Calculated properties

When Ge3N4(001) surface (#63) is calculated with r2SCAN meta-GGA, the surface energy is 0.06 J/m².

In experiments on ZrO2 (monoclinic, P21/c), the formation enthalpy is -3.7824 eV/atom (298 K). We ran r2SCAN meta-GGA on ZrO2 (#87) and found that its formation energy is -3.59 eV per atom.

We ran PBEsol+DMFT at 600 K with a fixed double counting on Pd5CoTe4 (#5) (double counting: fixed, bands: pbesol, kelvin: 600) and found that its magnetic ions' share of the states at the poorer edge of the gap by DMFT, taken as 0 if there is no gap or a wide band sets it is 0.00 %.

When FeRuO4 (P21/c) is calculated with r2SCAN meta-GGA (remark: not an altermagnet), the spin polarisation of a current along its best direction is 0.00 %, the largest altermagnetic splitting is 0.00 eV and the mean altermagnetic splitting is 0.000 eV.

When ZnAlSbSe (R3m) is calculated with r²SCAN+rVV10, the bulk modulus is 58 GPa.

When Sc2Pd3S6 (#12) is calculated with HSE06 hybrid DFT, the calculated least direct gap is 1.00 eV.

We ran the RPA on formation and cohesion (on r²SCAN's orbitals) on Pd3Te2 (#11) and found that its cohesive energy by the RPA is 3.33 eV per atom and its formation energy by the RPA is -0.30 eV per atom.

We ran r2SCAN meta-GGA on SnPtLi (#194) and found that its calculated band gap is 0.00 eV.